DFT results

Rb₂Be₈As₅P (P2/m) was studied in optB88-vdW (remark: doubtful: it includes the strain energy of another functional's geometry), where its mixing energy relative to RbBe₄P₃ and RbBe₄As₃ in the R3̄m structure equals 6.333 meV per atom.
RbBe₄As₂P (C2/m) was studied in WC (remark: doubtful: it includes the strain energy of another functional's geometry), where its mixing energy relative to RbBe₄P₃ and RbBe₄As₃ in the R3̄m structure equals 7.179 meV per atom.